Simulation summary

When the (0001) surface of Sn2V (space group P6222) (slab thickness = 12.1 Å) is calculated with MACE-MPA-0 (machine-learned potential), the surface energy σ is 0.56 J m-2. We ran MACE-MPA-0 (machine-learned potential) on ZrSnTe4 (space group Imma) and found that its atomic volume is 34.8 Å3/atom. We ran PET-OMat-S (machine-learned potential) on the (11-20) surface of NbZrHf2N4 (space group R-3m) (slab thickness = 4.7 Å) and found that its surface energy σ is 2.33 J m-2. When a nanosheet of MoWZrS6 is calculated with mBEEF, the ionization potential (IP) is 6.55 eV. When the (100) surface of Hg2Cd3S3Se2 (space group C2) (slab thickness = 4.7 Å) is calculated with LDA, the ionization potential (IP) is 5.86 eV. We ran r²SCAN on Pd incorporated on the Pt sublattice (next to 12 Pt) in Pt3Ru2 (space group R-3m) (1 in every 21 substituted) and found that its electronic DOS in a window of about ±0.4 eV centered on the Fermi energy is 1.023 states/eV per atom. When a neutral vacant Ru site in RuNb3 (space group Pm-3n) (Ru-rich limit, 32-atom supercell) is calculated with PET-OMat-S (machine-learned potential), the defect formation enthalpy ΔH_f is 3.23 eV. We ran HSE06 on Se incorporated on the P sublattice in Ga3InPAs3 (space group P3m1) (1 in every 4 substituted) (remark: doubtful) and found that its substitution energy E_sub is 0.46 eV.